## gas-phase reaction LaCp2(iBu) → LaCp2 + iBu
ωB97M-V//PBE0-D3(BJ) results
remark: not checked against measurements
Gibbs energy of reaction at 700 K and 1 bar: 128 kJ/mol